Computed values

Ir(111)-(2×2)-O (θ = 1/4, fcc sites), surface Ir atom (bonded to 12 Ir; 3.4 Å below the surface's top heavy atom; one of 16 alike); PBEsol ΔSCF on r2SCAN+rVV10 geometries; core-level Ir 4f7/2 binding energy (from the Fermi level, calibrated to one measured line): 60.88 eV; core-level Ir 4f7/2 binding-energy shift (relative to the substrate's own line): 0.08 eV